Computed values

r2SCAN predicts that MoPd2 in P63/mmc has a magnetic moment of 0.00 μB/atom.